{"compound": "AuAg2Sn", "space_group": "No. 123", "system": "Mg on the Ag site, 1 out of 16", "method": "hybrid DFT (HSE06)", "remark": "doubtful: it includes the strain energy of another functional's geometry", "substitution energy E_sub [eV]": -0.81}
{"compound": "YLuO3", "space_group": "No. 8", "system": "N on the O site (site 7 of 9), 1 out of 18", "method": "DFT (r2SCAN)", "substitution energy E_sub [eV]": 5.79}
{"compound": "RuIr6Ga", "space_group": "No. 123", "system": "Hg on the Ga site, 1 out of 4", "method": "hybrid DFT (HSE06)", "remark": "doubtful: it includes the strain energy of another functional's geometry", "substitution energy E_sub [eV]": 2.86}
{"compound": "LiIrBi2O6", "space_group": "R3", "system": "Ge substituting for Bi (site 2 of 2), 1 in 6", "method": "MACE-MPA-0 (machine-learned potential)", "substitution energy E_sub [eV]": -0.16}
{"compound": "Y2Pd3ZnSi4", "space_group": "No. 115", "system": "Au on the Pd site (4-fold site), 1 out of 12", "method": "hybrid DFT (HSE06)", "substitution energy E_sub [eV]": 0.95}
{"compound": "Pd8Zn2Se", "space_group": "P4/mmm", "system": "P substituting for Se, 1 in 4", "method": "DFT (PBEsol)", "substitution energy E_sub [eV]": -1.15}
{"compound": "Nb3Au2", "space_group": "I4/mmm", "system": "Lu substituting for Nb (next to 5 Au and 9 Nb), 1 in 15", "method": "PET-MAD-S 1.6 (machine-learned potential)", "substitution energy E_sub [eV]": -0.66}
{"compound": "PdAu2Sn3", "space_group": "R-3c", "system": "Ni substituting for Pd, 1 in 4", "method": "r2SCAN+rVV10", "substitution energy E_sub [eV]": 0.77}
{"compound": "Ga3S4", "space_group": "No. 141", "system": "Zn on the Ga site (4-fold site), 1 out of 12", "method": "DFT (r2SCAN)", "substitution energy E_sub [eV]": -1.15}
{"compound": "Ca4Bi6O13", "space_group": "Pm", "system": "K substituting for Ca, 1 in 8", "method": "DFT (r2SCAN)", "substitution energy E_sub [eV]": 4.62}
{"compound": "hexagonal Ga2S3", "system": "Cu on the Ga site (site 1 of 2), 1 out of 12", "method": "DFT (PBEsol)", "substitution energy E_sub [eV]": 1.97}
{"compound": "Ta3RhCo8", "space_group": "No. 10", "system": "vanadium on the Ta site (next to 12 Co), 1 out of 6", "method": "optPBE-vdW", "remark": "doubtful: it includes the strain energy of another functional's geometry", "substitution energy E_sub [eV]": 0.48}
{"compound": "RhSbS3", "system": "Sn substituting for Rh in a sheet, 1 in 8", "method": "PET-OMat-S (machine-learned potential)", "substitution energy E_sub [eV]": 0.37}
{"compound": "Ag2BiO3", "space_group": "No. 34", "system": "Hg on the Ag site (3-fold site), 1 out of 8", "method": "hybrid DFT (HSE06)", "remark": "doubtful: a missing or small moment may come from starting with too little spin, or none", "substitution energy E_sub [eV]": 0.38}
{"compound": "Cs2ScCl5", "space_group": "No. 123", "system": "I on the Cl site (6-fold site), 1 out of 20", "method": "AM05", "remark": "doubtful: it includes the strain energy of another functional's geometry", "substitution energy E_sub [eV]": 1.46}
{"compound": "Cs2AuSb", "space_group": "Cmcm", "system": "As substituting for Sb, 1 in 8", "method": "MACE-MPA-0 (machine-learned potential)", "substitution energy E_sub [eV]": 0.12}
{"compound": "Ag3AsS4", "space_group": "No. 121", "system": "Se on the S site, 1 out of 32", "method": "SCAN+rVV10", "remark": "doubtful: it includes the strain energy of another functional's geometry", "substitution energy E_sub [eV]": 0.26}
{"compound": "ZrNbNO3", "space_group": "P21", "system": "In substituting for Zr, 1 in 4", "method": "r2SCAN+D3(BJ)-ATM", "remark": "doubtful: it includes the strain energy of another functional's geometry", "substitution energy E_sub [eV]": 7.11}
{"compound": "Sr8RhAu2", "space_group": "C2/m", "system": "Pt substituting for Au, 1 in 6", "method": "r2SCAN+SOC", "remark": "doubtful: it includes the strain energy of another functional's geometry", "substitution energy E_sub [eV]": -0.19}
{"compound": "Ga3Al2N4P", "space_group": "No. 8", "system": "Hg on the Al site (site 1 of 2), 1 out of 6", "method": "DFT (r2SCAN)", "remark": "doubtful", "substitution energy E_sub [eV]": 5.01}
{"compound": "ZnIn2S2Se2", "space_group": "No. 1", "system": "Cl on the S site (site 2 of 2), 1 out of 10", "method": "r2SCAN+D3(BJ)-ATM", "remark": "doubtful: it includes the strain energy of another functional's geometry", "substitution energy E_sub [eV]": 0.92}
{"compound": "CsCl-type PdAl", "system": "Sn on the Pd site, 1 out of 16", "method": "DFT (PBEsol)", "remark": "doubtful", "substitution energy E_sub [eV]": 2.94}
{"compound": "TaB2", "space_group": "No. 164", "system": "Al on the Ta site, 1 out of 18", "method": "DFT (PBEsol)", "substitution energy E_sub [eV]": 2.15}
{"compound": "AlB3P4", "space_group": "No. 160", "system": "Sb on the P site (site 3 of 4), 1 out of 16", "method": "hybrid DFT (HSE06)", "substitution energy E_sub [eV]": 2.68}